tetragonal FePt2Ni intermetallic (space group P4/mmm, no. 123), tin-for-nickel substitution, 1 out of 8
functional: DFT (PBEsol)
substitutional energy: 0.0 eV

tetragonal K2Mg2AsBi (space group P4mm, no. 99), copper-for-magnesium substitution, 1 out of 8
functional: MACE-MPA-0 (machine-learned potential)
substitutional energy: 1.4 eV

orthorhombic CoPSe (space group Pca2_1, no. 29), silicon-for-phosphorus substitution, 1 out of 8
functional: MS0
remark: doubtful: it includes the strain energy of another functional's geometry
substitutional energy: 1.6 eV

Cu2ZnSnSe4 (space group I-42m), As substituting for Cu, 1 in 10
functional: DFT (r2SCAN)
remark: doubtful
substitutional energy: 2.9 eV

triclinic Ta5Ni4P4 (tantalum nickel phosphide) (space group P-1, no. 2), cobalt-for-nickel substitution, 1 out of 8
functional: hybrid DFT (HSE06)
substitutional energy: 0.8 eV

L12 AuCu3 (space group Pm-3m, no. 221), indium-for-copper substitution, 1 out of 24
functional: DFT (PBEsol)
substitutional energy: 0.1 eV

tetragonal InAlP2 (indium aluminum phosphide) (space group I-42d, no. 122), cadmium-for-indium substitution, 1 out of 8
functional: DFT (r2SCAN)
substitutional energy: 1.4 eV

monoclinic GaI2 (gallium iodide) (space group C2/m, no. 12), germanium-for-gallium substitution, 1 out of 8
functional: rVV10
remark: doubtful
substitutional energy: 1.0 eV